Ga8TeSe7 (space group P3m1) | r2SCAN+D3(BJ) | heat of formation: -0.63 eV/atom
Li2PbBr4 (space group C2/m) | LAK | computed energy gap: 3.62 eV
Ruddlesden-Popper Sr3Fe2O6 (space group I4/mmm) | PBEsol (remark: not the ground state; without LO-TO splitting) | highest phonon wavenumber at q = 0 (without LO–TO splitting): 560 1/cm
RhRu2Al3 (space group P4/mmm) | vdW-DF-C09 | cell volume per atom: 13.4 Å³/atom
LaCoAs (space group I41md), on the lattice of LaRhAs | PBEsol | net spin moment: 0.11 μB per atom
C49 zirconium disilicide, +3% uniaxial strain along [100], other dimensions held | HSE06 | minimum optical phonon frequency ω_min at the Γ point (imaginary modes negative): 145.5 1/cm
NaGeSb (space group P63mc) | HISS | computed energy gap: 0.66 eV
LiInTe2 (lithium indium ditelluride) (space group P3m1) | r2SCAN+rVV10 | heat of formation: -0.65 eV/atom
BaSrCu4 (space group P6/mmm) | PBEsol | electronic DOS in a window of about ±0.2 eV centered on the Fermi energy: 0.445 states/eV per atom | G_VRH: 23.30 GPa | E_Hill: 60.38 GPa | elastic modulus C11: 87.94 GPa | elastic modulus C12: 43.29 GPa | elastic modulus C13: 31.33 GPa
Ni4Cu3 (space group R3) | LDA | net spin moment: 0.18 μB per atom
Al5P2As2Sb (space group Imm2) | PBEsol | hole eff. mass (directional harmonic avg.): 0.329 m_e | G_VRH: 39.20 GPa | E_Hill: 99.67 GPa | Poisson's ratio (Voigt–Reuss–Hill average): 0.271 | estimated Vickers hardness (empirical correlation): 5.919 GPa
InScO3 (space group Imma) | DD-RSH-CAM | computed smallest valence-to-conduction band gap at the same k-point: 4.085 eV
Si4GeSn3 (space group Cmm2), +1.5% biaxial strain in the (001) plane | v2-sregTM | computed energy gap: 0.00 eV
BeCdSi2Bi4 (space group I-4) | r2SCAN | heat of formation: 0.27 eV/atom
InB4N5 (space group I-4m2) | SevenNet-l3i5 (machine-learned potential) | elastic modulus C44: 116.8 GPa | Poisson's ratio (Voigt–Reuss–Hill average): 0.235 | polycrystalline P-wave velocity: 9.137 km s⁻¹ | transverse sound velocity v_t of the polycrystalline aggregate: 5.375 km s⁻¹ | Debye temperature Θ_D from the average sound velocity: 905.7 K
CaAgZnAl2 (space group Imm2) | PET-MAD-S 1.6 (machine-learned potential) | heat of formation: -0.27 eV/atom
ZnPdP (space group F-43m) | MACE-MPA-0 (machine-learned potential) | G_VRH: 5.68 GPa | E_Hill: 16.73 GPa | elastic modulus C11: 107.7 GPa | elastic modulus C12: 95.76 GPa | elastic modulus C44: 5.50 GPa | Poisson's ratio (Voigt–Reuss–Hill average): 0.472
BaMn2Bi2O (space group P4/mmm) | PBEsol | heat of formation: -0.62 eV/atom
AgSc4Zr (space group P4/mmm) | TPSS | electronic DOS in a window of about ±0.2 eV centered on the Fermi energy: 1.501 states/eV per atom
Li3PTe4 (space group I-42m) | MACE-MPA-0 (machine-learned potential) | cell volume per atom: 30.1 Å³/atom
Sc3Sb2 (space group R-3m) | r2SCAN | cell volume per atom: 25.9 Å³/atom
Ta5Rh (space group C2/m) | HSE06 | computed energy gap: 0.00 eV
NaLiBe2Sb2 (space group C2/m) | PBEsol (remark: doubtful) | static k value: 16.0
CaMn2Ge2 (space group Fmmm) | HSE06 | net spin moment: 1.68 μB per atom